Calculated properties

formula, space group, functional, result
Ir2Zr2Pr, I4/mmm, r2SCAN meta-GGA, density 10.39 g/cc; formation energy ΔEcp relative to the most competing phases -14 meV/atom; density of states at the Fermi energy 0.67 per eV per atom
Cs3Ga3Te2S4, C2/c, r2SCAN meta-GGA, density 3.87 g/cc; formation energy ΔEcp relative to the most competing phases 31 meV/atom; atomisation energy per atom 3.35 eV/atom